Calculated properties

crystal, space group, functional, volume [Å³/atom]
LaRu₂SiAs, I4mm, r²SCAN, 18
BaVF₆, R3̄m, HSE, 14